## missing O atom with N added, near the boundary of amorphous SiO2 on amorphous InGaZnO4, in the amorphous SiO2, 1.6 Å away from interface 1
r2SCAN results
remark: one site in one model; one charge is only metastable; the same calculation in HSE06 missed its lab check
transition level above valence band of amorphous InGaZnO4 (+1/0): -0.08 eV

## the gas-phase dissociative ionization e⁻ + AsS2 → AsS + S⁺ + 2 e⁻
B2GP-PLYP-D3(BJ)//ωB97X-D3(BJ) results
remark: not checked against measurements
thermochemical threshold energy at 0 K: 12.86 eV

## H⁺ fragment ion production via e⁻ + SeHF → SeF + H⁺ + 2e⁻ in the gas phase
B2GP-PLYP-D3(BJ)//ωB97X-D3(BJ) results
remark: not checked against measurements
thermochemical threshold energy at 0 K: 16.54 eV

## gas-phase reaction CH3CHCO → CH3CH + CO
r²SCAN-D4//PBE0-D3(BJ) results
remark: not checked against measurements
reaction enthalpy at 298 K: 313.9 kJ/mol

## polar orthorhombic HfO2 (No. 29) with 3.12% of the anions replaced by N and 1.56% of the O sites vacant to balance charge, (001) film, ε_biaxial = +2%, Hf32O61N2 per cell
r²SCAN+rVV10 results
mean Born effective charge of Hf: 5.15 e
mean Born effective charge of O: -2.60 e
mean Born effective charge of N: -3.03 e

## [Mn(C2H8N2)(H2O)4]²⁺ dissolved in water, octahedral, sextet, ligand bound by 2 amine N; ligand, in any protonation state: ethylenediamine
B3LYP-D4/C-PCM with no outer waters results
highest harmonic wavenumber: 3834 cm-1

## pristine RuAl (110) facet, W atom (in Cl3W; bonded to 3 Cl, and to 2 Ru and 2 Al of the surface) of reacted WCl5 (split into Cl3W (on Al and Ru) and 2 × Cl (on Al and Ru)), θ = 1.00 nm⁻²
PBEsol ΔSCF on r²SCAN+rVV10 geometries results
remark: its lab check passed, but had no case like this; its calibration, in a metal, may not carry over; other products may be lower; less sure for a transition metal in a compound
core-level W 4f7/2 binding energy (from the Fermi level, calibrated to one measured line): 32.52 eV

## gaseous LaMeCl, name: chloro(methyl)lanthanum
ωB97M-V//ωB97X-D3(BJ) results
remark: not checked against measurements
adiabatic electron affinity: 1.02 eV

## bare Si(100), with buckled dimers (p(2×2)), N atom (in C8H24N4Ta; bonded to 2 C and Ta, and to Si of the surface) of reacted Ta(NMe2)5 (split into C6H18N3Ta (on Si) and 2 × C2H6N (on Si)), coverage 0.85 per nm²
r²SCAN+rVV10 results
remark: other products may be lower
bond length N-C: 1.48 Å
bond length N-Ta: 2.70 Å
bond length N-Si (to the surface): 1.86 Å
height above the adsorbate-free surface's top heavy atom: 1.3 Å

## a regular Si-Si bond near the interface of nitrided SiO2 on Si(001), 1.2 Å into the Si from interface 1, total charge 0, reaction: Si-Si + H2 → Si-H + H-Si
r2SCAN results
remark: one path at one site in one model; not checked against measurements
energy of the initial state relative to the neutral site alone and H2 in the gas: 0.03 eV
energy of the transition state relative to the neutral site alone and H2 in the gas: 2.19 eV
energy of the final state relative to the neutral site alone and H2 in the gas: 1.02 eV

## anatase TiO2 with 1 Mg for Ti and 1 interstitial Mg in 8 formula units, lowest arrangement found, stress-free, space group P1
r²SCAN+rVV10 results
remark: not checked against measurements
mean bond length of Ti: 1.945 Å
shortest bond of Ti: 1.784 Å
effective coordination number of Ti: 5.7
largest displacement of Ti from its ideal site: 0.22 Å
mean bond length of Mg: 2.007 Å
shortest bond of Mg: 1.945 Å

## SiHF3 adsorbed on Rh(211)
optB88-vdW//rev-vdW-DF2 results
remark: the same calculation in rev-vdW-DF2 missed its lab check; some starts fell apart, so it may be short-lived
adsorption energy (negative if bound): -0.31 eV
formation energy (against HF(g), SiH4(g) and H2(g)): -4.37 eV

## Ir(111) surface with a 1/4 ML (2×2) oxygen overlayer in fcc hollow sites, surface O atom (bonded to 3 Ir, and to Si of the adsorbate; 0.1 Å above the adsorbate-free surface's top heavy atom) beside intact adsorbed SiHCl3, θ = 0.98 nm⁻²
RPBE ΔSCF on r²SCAN+rVV10 geometries results
remark: its lab check passed, but had no case like this; partly dissociated, with a bond stretched by over 18%; at best metastable, as a reacted form is lower
core-level O 1s binding energy (from the Fermi level, calibrated to one measured line): 530.66 eV

## gas-phase dissociation Mo(PhEt)2 → Mo(PhEt) + PhEt, PhEt: ethylbenzene
PBE0-D3(BJ)//ωB97X-D3(BJ) results
remark: not checked against measurements
bond dissociation energy at 0 K: 3.64 eV

## monoclinic P21/c Hf0.5Zr0.5O2 with 6.25% cation-site La doping and 1.56% of O sites vacant for charge compensation, epitaxial constraint: polar phase (111), biaxial strain +2%, orientation of lowest energy for this phase, 1 SQS, Hf15Zr15La2O63
r²SCAN+rVV10 results
density: 8.090 g/cm³
effective polar phonon frequency: 326 cm-1

## H-terminated Si0.5Ge0.5(100)-(2×1) (one H per dimer atom), reaction Ge-H* + GeH4 → Ge-GeH3* + H2, 1.22 nm² slab cell, gas phase at 10 Pa
transition-state theory on r²SCAN+rVV10 results
remark: this method missed its lab check on sticking probabilities; one random arrangement of the alloy
Arrhenius activation energy of the reaction from the adsorbed state (250 °C): 2.02 eV
log10 of the prefactor of the reaction from the adsorbed state in s⁻¹ (250 °C): 12.2
log10 of the rate constant of the reaction from the adsorbed state in s⁻¹ (250 °C): -7.2
log10 of the reverse rate constant in s⁻¹ (250 °C): -13.6
log10 of the reaction probability per collision (250 °C): -20.3